{"compound": "Hg₃CdH₄Br₄", "space_group": "#1", "method": "WC", "remark": "doubtful: it includes the strain energy of another functional's geometry", "energy of mixing from HgHBr and CdHBr in the P1 structure [meV/atom]": -13.78}